| Compound | Symmetry | Functional | ρ [g/cm³] | E_hull (compound itself excluded from the hull) [meV/atom] |
|---|---|---|---|---|
| SnMoO2F6 | Amm2, #38 | r2SCAN+U+rVV10 | 4.78 | -3 |